First-principles data

Task: estimate the GGA-PBEsol result for tetragonal AlNi2Ti2 (P4/mbm) (remark: without LO-TO splitting).
Answer: ω_max(Γ) 297 cm^-1

Q: What does EAM (force field) give for tetragonal CuAu4 (I4/mmm) (remark: without LO-TO splitting)?
A: The ω_max(Γ) is 178 cm^-1.

Q: What does MACE-MPA-0 (machine-learned potential) give for TaSnSe2 (P-6m2) (remark: without LO-TO splitting)?
A: The ω_max(Γ) is 252 cm^-1.

Q: What does PET-OMat-S (machine-learned potential) give for Sc4Au2AgGa (R-3m) (remark: without LO-TO splitting)?
A: The ω_max(Γ) is 204 cm^-1.